DFT results

[SevenNet-0 (machine-learned potential)] Al3N2P [Imm2] (remark: without LO-TO splitting): highest zone-center phonon = 577 cm-1